Computed values

wurtzite ZnO doped with Al (12.5% of cation sites), charge-compensated by cation vacancies (6.25% of cation sites), 0 GPa, Zn39Al6O48 quasirandom supercell, single configuration by HSE06 (remark: the same calculation in r2SCAN+rVV10 missed its lab check) => high-frequency relative permittivity ε∞ perpendicular to c 3.46, εzz^∞ (z ∥ c) 3.51
Ga-Lu co-doped wurtzite AlN with 12.5% Ga and 12.5% Lu on the cation sites, 0 GPa, Al36Ga6Lu6N48 quasirandom supercell, single configuration by HSE06 (remark: the same calculation in r2SCAN+rVV10 missed its lab check) => high-frequency relative permittivity ε∞ perpendicular to c 4.53, εzz^∞ (z ∥ c) 4.69
wz-AlN with a cation-site Y concentration of 8.33%, 0 GPa, Al44Y4N48 quasirandom supercell, single configuration by LDA (remark: the same calculation in r2SCAN+rVV10 missed its lab check) => high-frequency relative permittivity ε∞ perpendicular to c 4.76, εzz^∞ (z ∥ c) 4.95
wz-Al0.75Sc0.25N with a cation-site B concentration of 8.33%, (0001) film, +2% epitaxial strain, one Al32Sc12B4N48 SQS supercell by PBEsol (remark: the same calculation in r2SCAN+rVV10 missed its lab check) => high-frequency relative permittivity ε∞ perpendicular to c 5.38, εzz^∞ (z ∥ c) 5.63
wurtzite ZnO with Mg on 50% of the cation sites, (0001) film at -2% biaxial strain, one quasi-random Zn24Mg24O48 cell by PBEsol (remark: the same calculation in r2SCAN+rVV10 missed its lab check) => high-frequency relative permittivity ε∞ perpendicular to c 3.74, εzz^∞ (z ∥ c) 3.85
Mg-Zr co-doped wurtzite GaN with 16.7% Mg and 16.7% Zr on the cation sites, (0001) film, -2% epitaxial strain, one Ga32Mg8Zr8N48 SQS supercell by PBEsol (remark: the same calculation in r2SCAN+rVV10 missed its lab check) => high-frequency relative permittivity ε∞ perpendicular to c 6.22, εzz^∞ (z ∥ c) 6.48
wurtzite AlN with Ca on 12.5% of the cation sites and Si on 12.5% of the cation sites, stress-free, one quasi-random Al36Ca6Si6N48 cell by PBEsol (remark: the same calculation in r2SCAN+rVV10 missed its lab check) => high-frequency relative permittivity ε∞ perpendicular to c 4.82, εzz^∞ (z ∥ c) 4.97
wz-AlN with a cation-site Y concentration of 33.3%, (0001) film, 0% epitaxial strain, one Al32Y16N48 SQS supercell by LDA (remark: the same calculation in r2SCAN+rVV10 missed its lab check) => high-frequency relative permittivity ε∞ perpendicular to c 5.63, εzz^∞ (z ∥ c) 5.71
wurtzite Zn0.67Mg0.33O with Be on 16.7% of the cation sites, stress-free, one quasi-random Zn24Mg16Be8O48 cell by r2SCAN+rVV10 (remark: this method missed its lab check) => high-frequency relative permittivity ε∞ perpendicular to c 3.47, εzz^∞ (z ∥ c) 3.54
wurtzite Al0.67Sc0.33N doped with Ge (18.8% of cation sites), charge-compensated by cation vacancies (6.25% of cation sites), 0 GPa, Al20Sc16Ge9N48 quasirandom supercell, single configuration by r2SCAN+rVV10 (remark: this method missed its lab check) => high-frequency relative permittivity ε∞ perpendicular to c 5.27, εzz^∞ (z ∥ c) 5.44
wurtzite AlN alloyed with Sc at 25% of cation sites, with Sc filling contiguous (0001) planes in turn, variable-cell relaxation to zero stress, Al36Sc12N48 supercell by r2SCAN+rVV10 (remark: this method missed its lab check) => high-frequency relative permittivity ε∞ perpendicular to c 4.92, εzz^∞ (z ∥ c) 4.88
wurtzite GaN with In on 16.7% of the cation sites, (0001) film at -3% biaxial strain, one quasi-random Ga40In8N48 cell by PBEsol (remark: the same calculation in r2SCAN+rVV10 missed its lab check) => high-frequency relative permittivity ε∞ perpendicular to c 6.04, εzz^∞ (z ∥ c) 6.50
wurtzite Al0.75Sc0.25N doped with Si (6.25% of cation sites), charge-compensated by cation vacancies (2.08% of cation sites), (0001) film, +2% epitaxial strain, one Al32Sc12Si3N48 SQS supercell by LDA (remark: the same calculation in r2SCAN+rVV10 missed its lab check) => high-frequency relative permittivity ε∞ perpendicular to c 5.20, εzz^∞ (z ∥ c) 5.50
wurtzite GaN alloyed with Be at 4.17% of the metal sites and O at 4.17% of the non-metal sites, 0 GPa, Ga46Be2N46O2 quasirandom supercell, single configuration by r2SCAN+rVV10 (remark: this method missed its lab check) => high-frequency relative permittivity ε∞ perpendicular to c 5.28, εzz^∞ (z ∥ c) 5.42
Ca-Ti co-doped wurtzite Al0.75Sc0.25N with 8.33% Ca and 8.33% Ti on the cation sites, 0 GPa, Al28Sc12Ti4Ca4N48 quasirandom supercell, single configuration by HSE06 (remark: the same calculation in r2SCAN+rVV10 missed its lab check) => high-frequency relative permittivity ε∞ perpendicular to c 4.94, εzz^∞ (z ∥ c) 5.19
wz-AlN with a cation-site Sc concentration of 50%, 0 GPa, Al24Sc24N48 quasirandom supercell, single configuration by r²SCAN (remark: the same calculation in r2SCAN+rVV10 missed its lab check) => high-frequency relative permittivity ε∞ perpendicular to c 5.32, εzz^∞ (z ∥ c) 5.65
Mg-Hf co-doped wurtzite AlN with 25% Mg and 25% Hf on the cation sites, 0 GPa, Al24Mg12Hf12N48 quasirandom supercell, single configuration by r2SCAN+rVV10 (remark: this method missed its lab check) => high-frequency relative permittivity ε∞ perpendicular to c 4.99, εzz^∞ (z ∥ c) 5.29
wurtzite Zn0.67Mg0.33O with Y on 12.5% of the cation sites and compensating vacancies on 6.25% of the cation sites, stress-free, one quasi-random Zn23Mg16Y6O48 cell by PBEsol (remark: the same calculation in r2SCAN+rVV10 missed its lab check) => high-frequency relative permittivity ε∞ perpendicular to c 3.92, εzz^∞ (z ∥ c) 3.98
wurtzite AlN with Ca on 16.7% of the cation sites and Hf on 16.7% of the cation sites, (0001) film at +2% biaxial strain, one quasi-random Al32Ca8Hf8N48 cell by LDA (remark: the same calculation in r2SCAN+rVV10 missed its lab check) => high-frequency relative permittivity ε∞ perpendicular to c 5.40, εzz^∞ (z ∥ c) 5.65
Ca-Ti co-doped wurtzite AlN with 12.5% Ca and 12.5% Ti on the cation sites, 0 GPa, Al36Ca6Ti6N48 quasirandom supercell, single configuration by LDA (remark: the same calculation in r2SCAN+rVV10 missed its lab check) => high-frequency relative permittivity ε∞ perpendicular to c 5.35, εzz^∞ (z ∥ c) 5.67
wurtzite ZnO doped with Ti (2.08% of cation sites), charge-compensated by cation vacancies (2.08% of cation sites), 0 GPa, Zn46TiO48 quasirandom supercell, single configuration by PBEsol (remark: the same calculation in r2SCAN+rVV10 missed its lab check) => high-frequency relative permittivity ε∞ perpendicular to c 5.10, εzz^∞ (z ∥ c) 5.19
Sr-Ti co-doped wurtzite GaN with 8.33% Sr and 8.33% Ti on the cation sites, 0 GPa, Ga40Sr4Ti4N48 quasirandom supercell, single configuration by PBEsol (remark: the same calculation in r2SCAN+rVV10 missed its lab check) => high-frequency relative permittivity ε∞ perpendicular to c 6.48, εzz^∞ (z ∥ c) 6.77
wz-AlN with a cation-site Fe concentration of 4.17%, 0 GPa, Al46Fe2N48 quasirandom supercell, single configuration by r²SCAN (remark: the same calculation in r2SCAN+rVV10 missed its lab check) => high-frequency relative permittivity ε∞ perpendicular to c 4.36, εzz^∞ (z ∥ c) 4.57
wz-Al0.67Sc0.33N with a cation-site Ga concentration of 8.33%, (0001) film, +3% epitaxial strain, one Al28Sc16Ga4N48 SQS supercell by r2SCAN+rVV10 (remark: this method missed its lab check) => high-frequency relative permittivity ε∞ perpendicular to c 5.15, εzz^∞ (z ∥ c) 5.46
Li-Si co-doped wurtzite GaN with 8.33% Li and 16.7% Si on the cation sites, 0 GPa, Ga36Si8Li4N48 quasirandom supercell, single configuration by HSE06 (remark: the same calculation in r2SCAN+rVV10 missed its lab check) => high-frequency relative permittivity ε∞ perpendicular to c 4.86, εzz^∞ (z ∥ c) 4.99
wurtzite Al0.75Sc0.25N with Mg on 8.33% of the cation sites and Ti on 8.33% of the cation sites, stress-free, one quasi-random Al28Sc12Ti4Mg4N48 cell by LDA (remark: the same calculation in r2SCAN+rVV10 missed its lab check) => high-frequency relative permittivity ε∞ perpendicular to c 5.58, εzz^∞ (z ∥ c) 6.00
Zn-Ti co-doped wurtzite AlN with 8.33% Zn and 8.33% Ti on the cation sites, 0 GPa, Al40Zn4Ti4N48 quasirandom supercell, single configuration by LDA (remark: the same calculation in r2SCAN+rVV10 missed its lab check) => high-frequency relative permittivity ε∞ perpendicular to c 5.04, εzz^∞ (z ∥ c) 5.51
Zn-Si co-doped wurtzite GaN with 12.5% Zn and 12.5% Si on the cation sites, 0 GPa, Ga36Zn6Si6N48 quasirandom supercell, single configuration by LDA (remark: the same calculation in r2SCAN+rVV10 missed its lab check) => high-frequency relative permittivity ε∞ perpendicular to c 5.66, εzz^∞ (z ∥ c) 5.87
wz-AlN with a cation-site La concentration of 16.7%, (0001) film, -3% epitaxial strain, one Al40La8N48 SQS supercell by r2SCAN+rVV10 (remark: this method missed its lab check) => high-frequency relative permittivity ε∞ perpendicular to c 5.13, εzz^∞ (z ∥ c) 5.34
wz-Al0.67Sc0.33N with a cation-site Y concentration of 16.7%, 0 GPa, Al24Sc16Y8N48 quasirandom supercell, single configuration by r2SCAN+rVV10 (remark: this method missed its lab check) => high-frequency relative permittivity ε∞ perpendicular to c 5.41, εzz^∞ (z ∥ c) 5.60
wurtzite Zn0.67Mg0.33O doped with Al (8.33% of cation sites), charge-compensated by cation vacancies (4.17% of cation sites), 0 GPa, Zn26Mg16Al4O48 quasirandom supercell, single configuration by HSE06 (remark: the same calculation in r2SCAN+rVV10 missed its lab check) => high-frequency relative permittivity ε∞ perpendicular to c 3.20, εzz^∞ (z ∥ c) 3.26
wurtzite AlN with La on 33.3% of the cation sites, (0001) film at +1% biaxial strain, one quasi-random Al32La16N48 cell by r²SCAN (remark: the same calculation in r2SCAN+rVV10 missed its lab check) => high-frequency relative permittivity ε∞ perpendicular to c 5.96, εzz^∞ (z ∥ c) 5.92